DFT results

With PBEsol on HSE06 geometries, we obtain for the beryllium-magnesium pair (Be_Al–Mg_Al) in wurtzite aluminum nitride (charge -1, spin 1/2, about Cs symmetry, nucleus: N with 1 Be at 1.85 Å and 3 Al at 1.87 to 1.88 Å, 2.77 Å from the atom with the most spin) a ¹⁴N Fermi contact hyperfine constant of 10.7 MHz, a ¹⁴N anisotropic hyperfine constant b (A∥ = a + 2b) of 7.39 MHz, a quadrupolar coupling constant CQ for nitrogen-14 of 1.27 MHz and a ∫(ρ↑ − ρ↓) dV over the atom's Voronoi cell of 0.149 electrons.

With DFT-HSE06, we obtain for the carbon-vacancy pair (C_B–Va_B) in boron nitride (BN) (space group F-43m, #216) (charge +1, spin 3/2, about Cs symmetry, nucleus: N with 1 C at 1.45 Å and 2 B at 1.56 Å, 2.82 Å from the atom with the most spin) a ¹⁴N Fermi contact hyperfine constant of 18.5 MHz, a ¹⁴N anisotropic hyperfine constant b (A∥ = a + 2b) of 7.31 MHz, a quadrupolar coupling constant CQ for nitrogen-14 of 2.38 MHz, a quadrupole asymmetry parameter of 0.27, a ∫(ρ↑ − ρ↓) dV over the atom's Voronoi cell of 0.395 electrons and a site-projected net spin of s character (PAW sphere) of 0.024 electrons.

Calculations on the indium-vacancy pair (In_Ga–Va_N) in wurtzite gallium nitride (charge 0, spin 1/2, about Cs symmetry, nucleus: N with 4 Ga at 1.94 to 1.96 Å, 1.95 Å from the atom with the most spin, mean of 2 alike) with PBEsol on HSE06 geometries yield a ¹⁴N Fermi contact hyperfine constant of 8.34 MHz, a ¹⁴N anisotropic hyperfine constant b (A∥ = a + 2b) of 0.99 MHz, a quadrupolar coupling constant CQ for nitrogen-14 of 0.37 MHz and a ∫(ρ↑ − ρ↓) dV over the atom's Voronoi cell of 0.021 electrons.